Compound  System  Functional  Result
gaseous BH2Me  name: methylborane  PBE0-D3(BJ)//ωB97X-D3(BJ)  IP_vert 11.67 eV; adiabatic ionisation potential (AIP) 10.69 eV
gaseous AlCl2(NMe2)  name: dichloro(dimethylamido)aluminium  CCSD(T)//ωB97X-D3(BJ)  IP_vert 9.00 eV